DFT results

compound	space group	case	method	theoretical largest gap near EF [eV]	theoretical E_LUMO − E_HOMO [eV]
ordered Ge0.25Si0.75	R3m, #160	(0001) biaxial strain ε = +1.5% (a {111} plane of the underlying cubic structure)	HSE06@PBE	1.077	1.077